{"formula": "1T-tantalum disulfide", "xc": "r2SCAN+D3(BJ)", "lowest Γ-point phonon frequency excluding acoustic modes (imaginary reported as negative) [cm-1]": 223.8}